{"compound": "Zr₂Pt₃", "space_group": "Cmcm, No. 63", "method": "PET-MAD-S 1.6 (machine-learned potential)", "remark": "without LO-TO splitting", "highest phonon wavenumber at q = 0 (without LO–TO splitting) [cm⁻¹]": 210}
{"compound": "Ag8Ge", "space_group": "I4/mmm", "method": "LDA", "cell volume per atom [Å^3/atom]": 16.1}